DFT results

AgCd2InS4 in Cm was studied in r²SCAN+rVV10, where its highest phonon frequency equals 347 cm-1, its highest longitudinal phonon frequency at gamma equals 343 cm-1, its mean phonon frequency equals 173 cm-1, its Debye temperature of the mean phonon frequency equals 331 K, its widest phonon gap equals 66 cm-1 and its zero point energy equals 32.1 meV/atom.

Au2TeS in Cm (at 300 K) was studied in r²SCAN+rVV10, where its lattice thermal conductivity (a) equals 1.9 W/(m K), its lattice thermal conductivity (b) equals 9.3 W/(m K) and its lattice thermal conductivity (c) equals 4.9 W/(m K).

Mn<sub>2</sub>MgGe<sub>4</sub>O<sub>12</sub> in #5 was studied in r²SCAN+U and HSE06, where its largest longitudinal e equals 0.47 C/m², its largest longitudinal d equals 3.3 pC/N, its largest shear d equals 7.0 pC/N, its size of hydrostatic d equals 2.4 pC/N, its largest longitudinal g equals 41.1 mV m/N and its largest thickness coupling k2 equals 1.5 %.

Within r2SCAN meta-GGA, manganese silicon nitride in #33 (T = 300 K) is found to have a lattice thermal conductivity (a) of 44 W/(m K), a lattice thermal conductivity (b) of 41 W/(m K) and a lattice thermal conductivity (c) of 45 W/(m K).